crystal & space group & system & theory & density of electronic states g(E) within roughly 0.4 eV on either side of the Fermi level [states/eV per atom] \\
\hline
Ca2Cu7Al3 & P2/m & neutral Ca vacancy, 24-atom cell & r²SCAN & 0.418 \\